Computed values

At the r2SCAN meta-GGA level, Ga as a dilute alloying solute in Co6Ge2Si [Amm2] shows a heat of solution of gallium on the germanium sublattice of -0.34 eV, a ΔH_sol(Ga on Ge site) at saturation of 0.03 eV and a relaxation volume of Ga on the Ge site of 0.5 Å3.